DFT results

| compound | space group | method | remark | net magnetic moment μ [μB/atom] |
|---|---|---|---|---|
| tetragonal Sn3Mn5Zr2 | I4/mmm | r2SCAN | the magnetic order is undecided | 0.18 |